a-Al$_2$O$_3$ slab with 7.2 surface OH per nm², reaction OH* + AcOH → OAc* + H2O (AcOH = acetic acid), 1.11 nm² cell by r2SCAN+rVV10 (remark: one patch of a glass that a learned potential made; the slab has a lower form) -> H–O separation at the saddle point for the bond that forms 1.53 Å, Al–O separation at the saddle point for the bond that forms 2.64 Å, O–H separation at the saddle point for the bond that breaks 1.03 Å, Al–O separation at the saddle point for the bond that breaks 1.76 Å, lower bound on ν$_{imag}$ of the transition state 74 cm-1, ΔZPE‡ relative to the separated reactants 0.05 eV
wurtzite CoO(0001) with 5.7 bridging OH per nm² (a model of cobalt's native oxide), reaction C5H7O2* + H* → Hacac at a full inhibitor layer of acetylacetone (enol) (bound by Hacac + OH* → C5H7O2* + H2O; 2.8 per nm²), 1.40 nm² cell by r2SCAN+rVV10 -> H–O separation at the saddle point for the bond that forms 0.99 Å, O–H separation at the saddle point for the bond that breaks 2.15 Å, smallest of the 3 scissile oxygen–cobalt bond distances at the transition state 1.98 Å, longest oxygen–cobalt distance in the transition state among the 3 such bonds broken in the reaction 4.17 Å, lower bound on ν$_{imag}$ of the transition state 106 cm-1, zero-point energy change from the reactant state to the transition state 0.01 eV
amorphous HfO2 with 6.7 OH per nm², reaction O-H* + MoO2Br2 → O-MoOBr2(OH)*, 1.19 nm² cell by r2SCAN+rVV10 (remark: one patch of a glass that a learned potential made) -> H–O separation at the saddle point for the bond that forms 1.16 Å, Mo–O separation at the saddle point for the bond that forms 1.83 Å, O–H separation at the saddle point for the bond that breaks 1.25 Å, lower bound on ν$_{imag}$ of the transition state 394 cm-1
hydroxylated α-cristobalite SiO$_2$(101) with 4.9 single silanols per nm², reaction Hf-O-H* + Ti(OMe)4 → Hf-O-Ti(OMe)3* + MeOH (next cycle's ligand exchange; following O-H* + HfCl4 → O-HfCl3* + HCl and then O-HfCl3* + H2O → O-HfCl2(OH)* + HCl and then O-HfCl2(OH)* + H2O → O-HfCl(OH)2* + HCl and then O-HfCl(OH)2* + H2O → O-Hf(OH)3* + HCl; the grafted Hf is bonded to one O and one OH of the surface), 1.63 nm² cell by r2SCAN+rVV10 -> TS distance between the H and O atoms that become bonded 1.23 Å, TS distance between the Ti and O atoms that become bonded 2.03 Å, R(O-H) in the transition-state geometry, bond broken 1.19 Å, R(Ti-O) in the transition-state geometry, bond broken 2.01 Å, lower bound on ν$_{imag}$ at the transition state 957 cm-1
hydroxylated monoclinic ZrO2(-111), with 4.5 bridging OH per nm², carrying the product of O-H* + Ru(EtCp)2 → O-Ru(EtCp)* + EtCpH, reaction Ru(EtCp)* + H2 → RuH(EtCp)* + H* (with that H on an atom that held the fragment), 1.33 nm² cell by r2SCAN+rVV10 (remark: the precursor's own reaction is doubtful) -> H–O separation at the saddle point for the bond that forms 1.26 Å, Ru–H separation at the saddle point for the bond that forms 1.73 Å, H-H distance at the transition state, for a bond that the reaction breaks 1.04 Å, lower bound on ν$_{imag}$ of the transition state 975 cm-1
bare Rh(111), reaction H2O → OH* + H* (dissociative adsorption), 0.99 nm² cell by r2SCAN+rVV10 (remark: r2SCAN+rVV10's magnetism here may be an artefact) -> R(H-O) in the transition-state geometry, bond broken 1.52 Å, lower bound on ν$_{imag}$ at the transition state 961 cm-1
amorphous Si2N2O with 1.7 NH2, 3.4 OH and 3.4 NH per nm², reaction O-H* + RuO4 → O-RuO3(OH)*, 1.18 nm² cell by r2SCAN+rVV10 (remark: one patch of a glass that a learned potential made; the slab has a lower form) -> H–O separation at the saddle point for the bond that forms 1.13 Å, Ru–O separation at the saddle point for the bond that forms 2.25 Å, O–H separation at the saddle point for the bond that breaks 1.30 Å, lower bound on ν$_{imag}$ of the transition state 978 cm-1, ΔZPE‡ relative to the separated reactants -0.09 eV
amorphous RuO$_2$ film on Ru(0001) bearing 3.8 OH/nm² (model of the native oxide on Ru), reaction H2 → H* + H*, 1.57 nm² cell by r2SCAN+rVV10 (remark: one patch of a glass that a learned potential made) -> H–O separation at the saddle point for the bond that forms 1.46 Å, H-H distance at the transition state, for a bond that the reaction breaks 0.89 Å, lower bound on ν$_{imag}$ of the transition state 667 cm-1
hydroxylated rutile SnO2(110), with 4.7 terminal OH and 4.7 bridging OH per nm², reaction OH* + BuSH → SBu* + H2O (BuSH = butanethiol), 1.29 nm² cell by r2SCAN+rVV10 (remark: sensitive to the slab's thickness) -> H–O separation at the saddle point for the bond that forms 1.02 Å, Sn–S separation at the saddle point for the bond that forms 3.11 Å, S–H separation at the saddle point for the bond that breaks 1.90 Å, Sn–O separation at the saddle point for the bond that breaks 2.51 Å, lower bound on ν$_{imag}$ of the transition state 115 cm-1, ΔZPE‡ relative to the separated reactants 0.08 eV
a-Si$_3$N$_4$ with an areal density of 4.3 per nm² for NH$_2$ and 4.3 per nm² for NH, reaction C5HF6O2* + H2O → Hhfac + OH* at a full inhibitor layer of hexafluoroacetylacetone (enol) (bound by Hhfac + NH2* → C5HO2F6* + NH3; 1.7 per nm²), 1.16 nm² cell by r2SCAN+rVV10 (remark: one patch of a glass that a learned potential made; the slab has a lower form) -> H–O separation at the saddle point for the bond that forms 1.50 Å, O–Si separation at the saddle point for the bond that forms 2.08 Å, O–H separation at the saddle point for the bond that breaks 1.02 Å, O–Si separation at the saddle point for the bond that breaks 1.77 Å, lower bound on ν$_{imag}$ of the transition state 46 cm-1, ΔZPE‡ relative to the separated reactants 0.11 eV
a-WO$_3$ with 4.1 OH/nm² (W native oxide model), reaction C4H9S* → C4H8 + S* + H* at a full inhibitor layer of butanethiol (bound by BuSH + OH* → C4H9S* + H2O; 4.1 per nm²), 1.46 nm² cell by r2SCAN+rVV10 (remark: one patch of a glass that a learned potential made) -> H–O separation at the saddle point for the bond that forms 1.16 Å, S–C separation at the saddle point for the bond that breaks 2.31 Å, C–H separation at the saddle point for the bond that breaks 1.41 Å, lower bound on ν$_{imag}$ of the transition state 901 cm-1, zero-point energy change from the reactant state to the transition state -0.17 eV
a-TiO$_2$ slab with 4.1 surface OH per nm², reaction O-H* + Ru(acac)3 → O-Ru(acac)2* + Hacac (Ru(acac)3 = tris(acetylacetonato)ruthenium), 1.46 nm² cell by r2SCAN+rVV10 (remark: one patch of a glass that a learned potential made; the saddle covers only part of the step) -> H–O separation at the saddle point for the bond that forms 1.79 Å, Ru–O separation at the saddle point for the bond that forms 2.59 Å, O–H separation at the saddle point for the bond that breaks 0.97 Å, shorter of the two scissile ruthenium–oxygen bond distances at the transition state 2.10 Å, ruthenium–oxygen distance in the transition state for the longer of the two such bonds broken in the reaction 2.29 Å, lower bound on ν$_{imag}$ of the transition state 88 cm-1